Simulation summary

adsorbate-free RuO2(110), reaction N2H4 → NHNH2* + H* (dissociative adsorption), 1.18 nm² cell by transition-state theory on rev-vdW-DF2//r²SCAN+rVV10 (remark: r2SCAN+rVV10 missed its lab check on barriers; its electronic state is in doubt; r2SCAN+rVV10's magnetism here may be an artefact) → log10 of the rate constant of crossing the barrier in s⁻¹ (from the adsorbed state, 100 °C) 10.5, log10 of the rate constant of crossing the barrier in s⁻¹ (from the adsorbed state, 200 °C) 11.0, log10 of the rate constant of crossing the barrier in s⁻¹ (from the adsorbed state, 300 °C) 11.3, log10 of the rate constant of crossing the barrier in s⁻¹ (from the adsorbed state, 400 °C) 11.5
a shorted capacitor of wurtzite Al0.67Sc0.33N (0001) between Ti-ended TiN(111) electrodes, 8 cation planes thick, ordered alloy with zigzag chains of the rarer cation, rock-salt TiN strained to fit the film, abrupt single-domain model, with Ru in place of the metal of the electrode's first plane at its top interface, polarized away from the top interface by LDA on r²SCAN+rVV10 geometries (remark: not checked against measurements; the electrode is strained by up to 5.6%; an electrode reconstructed) → out-of-plane electric field in the film (negative if it opposes the polarization) -0.4 MV/cm
clean m-ZrO2(-111), surface Zr atom (bonded to H and 6 O; 0.9 Å below the adsorbate-free surface's top heavy atom; one of 2 alike) beside intact adsorbed SiH4, coverage 0.75 per nm² by PBEsol ΔSCF on r²SCAN+rVV10 geometries (remark: its lab check passed, but had no case like this; its calibration, in a metal, may not carry over; at best metastable, as a reacted form is lower; less sure for a transition metal in a compound) → core-level Zr 3d5/2 binding energy (from the vacuum level of the adsorbate-free surface, calibrated to one measured line) 186.25 eV
α-quartz SiO2(0001), fully dehydroxylated, Si–O–Si bridged, etch step (*O)SiF3 + H2O(g) → *OH + SiF3(OH)(g) (H2O breaking the last Si-O back bond; once the site has reacted with 3 HF), 1.44 nm² cell by transition-state theory on RPBE//r²SCAN+rVV10 (remark: r2SCAN+rVV10 missed its lab check on barriers) → log10 of the rate of crossing the barrier in s⁻¹ (from the gas at 1 Torr, per free site, 25 °C) -16.8, log10 of the rate of crossing the barrier in s⁻¹ (from the gas at 1 Torr, per free site, 250 °C) -8.8, log10 of the rate of crossing the barrier in s⁻¹ (from the gas at 1 Torr, per free site, 600 °C) -4.4, log10 of the rate constant of crossing the barrier in s⁻¹ (from the adsorbed state, 25 °C) -9.2, log10 of the rate constant of crossing the barrier in s⁻¹ (from the adsorbed state, 250 °C) -0.1